Within HSE06 on r²SCAN geometries, a Zn atom (bonded to 4 O; 3.21 Å from the defect) at an O vacancy (charge +2; the missing O was bonded to 1 In, 1 Ga and 2 Zn; nearest metals Ga at 2.4 Å, In at 2.5 Å, Zn at 2.5 Å, Zn at 2.8 Å and Ga at 3.2 Å) in InGaZnO₄ (amorphous, low density, 5.53 g/cm³) (remark: such values missed their lab check; a learned potential made the glass) is found to have a ⁶⁷Zn quadrupolar coupling constant C_Q of 38.0 MHz.